| Compound | Symmetry | Functional | Result |
|---|---|---|---|
| Ba3Zn2 | P4/mbm | r2SCAN | number of electrons in occupied 5p states per Ba atom 6.0; DOS-weighted average of E − E_F over occupied Ba 5p states -14.39 eV; number of electrons in occupied 3d states per Zn atom 10; DOS-weighted average of E − E_F over occupied Zn 3d states -7.17 eV |
| Cs2(PF6)F2 | C2/m | r2SCAN | electric field gradient (EFG) V_zz at cesium nuclei -8.23 ×10²¹ V/m²; η_Q(Cs) 0.83; magnitude of C_Q(Cs) 0.682 MHz; highest zero-field quadrupole resonance frequency of the Cs nuclei 0.135 MHz; electric field gradient (EFG) V_zz at phosphorus nuclei -1.09 ×10²¹ V/m²; η_Q(P) 0.08 |
| Y4AsP2S | P2/m | r2SCAN | real part of the dielectric function at 633 nm 7.9; imaginary part of the relative permittivity at 633 nm 4.8 |
| Pd2BiTe | P-6m2 | r2SCAN | stiffness coefficient c11 136 GPa; stiffness coefficient c12 96.1 GPa; stiffness coefficient c13 76.3 GPa; stiffness coefficient c33 153 GPa; stiffness coefficient c44 30.3 GPa |
| Ba2La3Ti3NbO15 | P3c1 | r2SCAN | DOS effective mass m_d* of the conduction band 7.3 m_0; 300 K effective density of conduction-band states N_C 5e+20 cm⁻³; splitting between the lowest and second-lowest conduction bands 0.00 eV; hole eff. mass 3.0 m_0; m_h* (DOS) 3.4 m_0; effective density of states in the valence band at 300 K 1.6e+20 cm⁻³ |
| SrRh6SiAs3 | P-6m2 | r2SCAN | C_abs/V of a small sphere in water (400–700 nm) 13 μm²/μm³; C_abs/V of a small sphere in water (700–1350 nm) 4.7 μm²/μm³ |
| Sr3RhBi3 | C2/m | r²SCAN+rVV10 | resistivity–mean free path product along the worst axis 115 ×10⁻¹⁶ Ω m² |
| Mg2Co2Ga | P4/mbm | r2SCAN | modulus of elasticity in shear 47.9 GPa; Young's modulus of elasticity 123 GPa; Poisson's ratio ν 0.28; crystal density 5.19 g/cm³; bulk modulus 92.0 GPa; universal anisotropy index A^U 0.67 |
| C32H26O6 | P-1 | r²SCAN+rVV10 | computed minimum direct energy gap 2.23 eV |
| Zr6PdSb2 | P-62m | r2SCAN | mean imaginary part of the interband dielectric function from 800 to 2500 nm 34 |
| K14ZnGe16 | Pmn2_1 | r2SCAN | hull distance 4 meV atom⁻¹; atomization energy per atom 2.70 eV per atom; crystal density 2.94 g/cm³ |
| NbNi12Al3 | P4/mmm | r2SCAN | number of electrons in occupied 4d states per Nb atom 4.4; DOS-weighted average of E − E_F over occupied Nb 4d states -3.60 eV; number of electrons in occupied 3d states per Ni atom 8.9; DOS-weighted average of E − E_F over occupied Ni 3d states -2.07 eV; number of electrons in occupied 3p states per Al atom 2.4; DOS-weighted average of E − E_F over occupied Al 3p states -4.30 eV |
| KCd2Zn2P3 | R-3m | r2SCAN | real part of the dielectric function at 633 nm 10; imaginary part of the relative permittivity at 633 nm 4.9 |
| Y8CSe3S3 | R-3m | r2SCAN | CIELAB lightness 68; a* value 15; colour coordinate b* 14; CIELAB chroma C* 21 |
| Ti2Ta2NbB6 | Cmmm | r2SCAN | modulus of elasticity in shear 229 GPa; Young's modulus of elasticity 537 GPa; Poisson's ratio ν 0.17; crystal density 8.95 g/cm³; bulk modulus 271 GPa; universal anisotropy index A^U 0.10 |
| Li2PtGa | F-43m | r2SCAN | orbital-resolved DOS at E_F for Pt 5d (eV⁻¹ per Pt atom) 0.30; orbital-resolved DOS at E_F for Ga 4s (eV⁻¹ per Ga atom) 0.064; orbital-resolved DOS at E_F for Ga 4p (eV⁻¹ per Ga atom) 0.70 |